Task: estimate the PBE result for ordered PbHf0.5Ti0.5O3 (P4/mmm) (under 2 GPa).
Answer: a-axis lattice constant 4.077 Å, c 8.055 Å, ρ 9.136 g/cm³, average distance from each atom to its closest neighbor 2.155 Å, shortest O–neighbor distance in the first coordination shell 1.922 Å and longest O bond length in the first coordination shell 2.106 Å

Task: estimate the PBE result for CaSbCl (Fmmm).
Answer: mean atomic volume 28 Å³/atom